Simulation summary

At the the Bethe-Salpeter equation (on r2SCAN's bands) level, Sn3Cs3SiCl13 [P-3] shows a BSE binding energy of the lowest singlet exciton of 1.877 eV, an energy of the first bright exciton relative to the lowest singlet exciton of 49 meV, an energy of the first non-dark singlet exciton relative to the lowest singlet of 49 meV, a total oscillator strength of the first bright excitonic transition of 0.33 per nm³, a first bright exciton's oscillator strength in its most strongly absorbed polarisation of 0.5 per nm³ and an energy of the lowest singlet exciton relative to the lowest triplet of 1308.3 meV.